Computed values

Q: What does DFT-r2SCAN give for trigonal Ca₂Ga₆Al in P3̄m1, #164?
A: The modulus of rigidity is 33.1 GPa, the E is 84.1 GPa, the Poisson's coefficient ν is 0.27, the density is 4.97 g/cc, the inverse volume compressibility is 61.2 GPa and the universal anisotropic index is 0.36.

Task: estimate the r2SCAN+rVV10 result for CuInZrTe3 in P21/m.
Answer: modulus of rigidity 12.7 GPa, E 33.7 GPa, Poisson's coefficient ν 0.33, density 6.40 g/cc, inverse volume compressibility 32.2 GPa and universal anisotropic index 5.6

Task: estimate the DFT-r2SCAN result for orthorhombic FeNiPt₂ in Pmmm, #47.
Answer: modulus of rigidity 92.3 GPa, E 244 GPa, Poisson's coefficient ν 0.32, density 15.5 g/cc, inverse volume compressibility 224 GPa and universal anisotropic index 0.70
Experiment gives FeNiPt2 (ferronickelplatinum, P4/mmm) a density of 15.39 g/cm³ (calculated from X-ray cell).

Q: What does DFT-r2SCAN give for hexagonal Sc₃IrCu₂Al₃ in P6̄2m, #189?
A: The modulus of rigidity is 41.9 GPa, the E is 112 GPa, the Poisson's coefficient ν is 0.34, the density is 5.82 g/cc, the inverse volume compressibility is 113 GPa and the universal anisotropic index is 0.79.

Q: What does DFT-r2SCAN give for rhombohedral Hf₂ZrTaCo₈ in R3m, #160?
A: The modulus of rigidity is 85.1 GPa, the E is 222 GPa, the Poisson's coefficient ν is 0.31, the density is 11.3 g/cc, the inverse volume compressibility is 191 GPa and the universal anisotropic index is 0.14.

Q: What does DFT-r2SCAN give for tetragonal HfZr₂Cu in P4/mmm, #123?
A: The modulus of rigidity is 50.5 GPa, the E is 131 GPa, the Poisson's coefficient ν is 0.30, the density is 8.82 g/cc, the inverse volume compressibility is 111 GPa and the universal anisotropic index is 0.40.

Q: What does DFT-r2SCAN give for tetragonal La₅AuIn₄ in P4/mmm, #123?
A: The modulus of rigidity is 21.1 GPa, the E is 55.9 GPa, the Poisson's coefficient ν is 0.32, the density is 7.46 g/cc, the inverse volume compressibility is 51.8 GPa and the universal anisotropic index is 2.2.

Task: estimate the r2SCAN+rVV10 result for monoclinic ZnIn₂Se₂S₂ in C2, #5.
Answer: modulus of rigidity 20.5 GPa, E 52.6 GPa, Poisson's coefficient ν 0.28, density 4.86 g/cc, inverse volume compressibility 39.9 GPa and universal anisotropic index 1.3

Task: estimate the DFT-r2SCAN result for orthorhombic ThCr₂B₆ in Immm, #71.
Answer: modulus of rigidity 223 GPa, E 517 GPa, Poisson's coefficient ν 0.16, density 7.84 g/cc, inverse volume compressibility 254 GPa and universal anisotropic index 0.09

Task: estimate the DFT-r2SCAN result for monoclinic Ca₅Ga₄ in C2/m, #12.
Answer: modulus of rigidity 22.0 GPa, E 54.8 GPa, Poisson's coefficient ν 0.25, density 3.24 g/cc, inverse volume compressibility 34.6 GPa and universal anisotropic index 1.3

Task: estimate the DFT-r2SCAN result for BaPt2B in Ima2.
Answer: modulus of rigidity 27.5 GPa, E 75.1 GPa, Poisson's coefficient ν 0.37, density 10.6 g/cc, inverse volume compressibility 90.8 GPa and universal anisotropic index 1.1

Task: estimate the DFT-r2SCAN result for Pd6Cu5Ge in Cmmm.
Answer: modulus of rigidity 42.0 GPa, E 117 GPa, Poisson's coefficient ν 0.39, density 10.6 g/cc, inverse volume compressibility 174 GPa and universal anisotropic index 10

Task: estimate the DFT-r2SCAN result for orthorhombic Sc₄Sb₃Se in Cmmm, #65.
Answer: modulus of rigidity 45.4 GPa, E 113 GPa, Poisson's coefficient ν 0.24, density 5.35 g/cc, inverse volume compressibility 73.3 GPa and universal anisotropic index 0.67

Q: What does r2SCAN+rVV10 give for triclinic (C₆H₄O₂)(C₆I₂F₄) in P1̄, #2?
A: The modulus of rigidity is 5.1 GPa, the E is 13.5 GPa, the Poisson's coefficient ν is 0.32, the density is 2.64 g/cc, the inverse volume compressibility is 11.2 GPa and the universal anisotropic index is 5.4.

Task: estimate the DFT-r2SCAN result for hexagonal RuGa₂Al₆ in P6̄2m, #189.
Answer: modulus of rigidity 55.4 GPa, E 140 GPa, Poisson's coefficient ν 0.27, density 4.70 g/cc, inverse volume compressibility 97.5 GPa and universal anisotropic index 0.18

Q: What does r2SCAN+rVV10 give for C32H20Cu2Mo4N4O17 in P-1?
A: The modulus of rigidity is 8.1 GPa, the E is 21.5 GPa, the Poisson's coefficient ν is 0.33, the density is 2.48 g/cc, the inverse volume compressibility is 18.5 GPa and the universal anisotropic index is 6.0.

Task: estimate the DFT-r2SCAN result for YBi7Ti6O24 in P1.
Answer: modulus of rigidity 55.4 GPa, E 138 GPa, Poisson's coefficient ν 0.24, density 7.58 g/cc, inverse volume compressibility 85.9 GPa and universal anisotropic index 0.55

Task: estimate the DFT-r2SCAN result for Ca2AgSn3 in Cm.
Answer: modulus of rigidity 14.0 GPa, E 38.3 GPa, Poisson's coefficient ν 0.37, density 5.69 g/cc, inverse volume compressibility 47.4 GPa and universal anisotropic index 3.0

Task: estimate the DFT-r2SCAN result for tetragonal RuIrPdPt in P4mm, #99.
Answer: modulus of rigidity 138 GPa, E 355 GPa, Poisson's coefficient ν 0.29, density 17.1 g/cc, inverse volume compressibility 279 GPa and universal anisotropic index 0.21

Task: estimate the DFT-r2SCAN result for monoclinic CaZn₃O₄ in Cm, #8.
Answer: modulus of rigidity 26.3 GPa, E 73.5 GPa, Poisson's coefficient ν 0.40, density 4.78 g/cc, inverse volume compressibility 123 GPa and universal anisotropic index 0.48

Q: What does DFT-r2SCAN give for hexagonal TaCu₂ in P6/mmm, #191?
A: The modulus of rigidity is 88.2 GPa, the E is 229 GPa, the Poisson's coefficient ν is 0.30, the density is 12.6 g/cc, the inverse volume compressibility is 192 GPa and the universal anisotropic index is 0.83.

Task: estimate the r2SCAN+rVV10 result for cubic YbPo in Fm3̄m, #225.
Answer: modulus of rigidity 27.5 GPa, E 66.9 GPa, Poisson's coefficient ν 0.22, density 9.65 g/cc, inverse volume compressibility 39.4 GPa and universal anisotropic index 1.2

Q: What does r2SCAN+rVV10 give for Tl2CO3 in C2/m?
A: The modulus of rigidity is 10.0 GPa, the E is 26.4 GPa, the Poisson's coefficient ν is 0.32, the density is 7.60 g/cc, the inverse volume compressibility is 24.8 GPa and the universal anisotropic index is 1.1.
Experiment gives it a density of 7.11 g/cm³ (monoclinic, 298 K).

Task: estimate the DFT-r2SCAN result for tetragonal Ti₂VZn in P4/mmm, #123.
Answer: modulus of rigidity 52.5 GPa, E 137 GPa, Poisson's coefficient ν 0.31, density 5.61 g/cc, inverse volume compressibility 120 GPa and universal anisotropic index 1.9